Simulation summary

Formula  Symmetry  Theory  Result
Y3Fe4Ge2Si4  Cmmm  r2SCAN meta-GGA  ρ 5.76 g/cm^3; energy above the convex hull of competing phases 49 meV/atom; cohesive energy of the solid 4.98 eV atom⁻¹; DOS(EF) 0.45 per eV per atom
Zr2OSe3  P2_1/m  r2SCAN+rVV10  ρ 5.57 g/cm^3; energy above the convex hull of competing phases 25 meV/atom; cohesive energy of the solid 5.92 eV atom⁻¹